Computed values

Within RPBE, TiN (Fm-3m) (under a constant hydrostatic pressure of 4 GPa, in tension along [111], other stresses relaxed, stress and strain counted from the hydrostatic state) (remark: past the first instability in r2SCAN) is found to have a true tensile stress (at 32.5% tensile strain) of 95.2 GPa, a true tensile stress (at 35% tensile strain) of 98.1 GPa, a true tensile stress (at 37.5% tensile strain) of 100.4 GPa, a true tensile stress (at 40% tensile strain) of 101.8 GPa, a true tensile stress (at 42.5% tensile strain) of 102.3 GPa and a true tensile stress (at 45% tensile strain) of 101.3 GPa.